Calculated properties

Q: What does HSE give for the point defect Pd_{Ag} in Ag2O3 [Fdd2] (on 1 of 12 sublattice sites) (remark: doubtful: it includes the strain energy of another functional's geometry)?
A: The substitution energy E_sub is -0.9 eV.

Task: estimate the rVV10 result for the point defect Ta_{Nb} (site 2 of 2) in Nb2Mo2S3Se5 [P3m1] (on 1 of 6 sublattice sites).
Answer: substitution energy E_sub 0.1 eV

Q: What does r²SCAN+SOC give for the point defect Na_{Zr} in MgZr2 [C2/m] (on 1 of 24 sublattice sites) (remark: doubtful: it includes the strain energy of another functional's geometry)?
A: The substitution energy E_sub is 1.5 eV.

Task: estimate the MACE-MPA-0 (machine-learned potential) result for the point defect Al_{Ge} (site 3 of 3) in Rh4Ge3Si [Pm] (on 1 of 12 sublattice sites).
Answer: substitution energy E_sub -0.5 eV